Calculated properties

When RbSe2Ta [P6_3/mmc] is calculated with r2SCAN+rVV10, the net spin moment is 0.00 Bohr magnetons per atom.
We ran r²SCAN on AlAu3La2 [Pmm2] and found that its net spin moment is 0.00 Bohr magnetons per atom.
When Al2BeO4 [P-3m1] is calculated with r²SCAN, the net spin moment is 0.00 Bohr magnetons per atom.
When La10Bi8O27 [P1] is calculated with HSE06, the net spin moment is 0.00 Bohr magnetons per atom.
We ran r²SCAN on BaMgO2 [P3_121] and found that its net spin moment is 0.00 Bohr magnetons per atom.
We ran r²SCAN on Hf2O12Rb4Sn2Zr [P-3m1] and found that its net spin moment is 0.00 Bohr magnetons per atom.
We ran r2SCANh on Ga15Ge2In16P31 [R3m] and found that its net spin moment is 0.00 Bohr magnetons per atom.
When N2NiO6 [C2/c] is calculated with r2SCAN+U+rVV10, the net spin moment is 0.00 Bohr magnetons per atom.
We ran r²SCAN on H2MgO4Pt [P6_3/m] and found that its net spin moment is 0.00 Bohr magnetons per atom.
When Ag3F6In [P2_1/c] is calculated with r2SCAN+rVV10, the net spin moment is 0.00 Bohr magnetons per atom.
We ran r2SCAN+rVV10 on Cs4Se4Zn [P2_1/m] and found that its net spin moment is 0.00 Bohr magnetons per atom.
When L21 Pd2SnYb is calculated with r²SCAN (remark: the magnetic order is undecided), the net spin moment is 0.10 Bohr magnetons per atom.
When F5LiOTe [C2/m] is calculated with r²SCAN, the net spin moment is 0.00 Bohr magnetons per atom.
When Hg3In2O12Te2 [Pn-3] is calculated with r2SCAN+rVV10, the net spin moment is 0.00 Bohr magnetons per atom.
When AsMo2SnV3W11 [I4mm] is calculated with r²SCAN, the net spin moment is 0.00 Bohr magnetons per atom.
When Ba2S4Sn [P2_1/c] is calculated with r2SCAN+rVV10, the net spin moment is 0.00 Bohr magnetons per atom.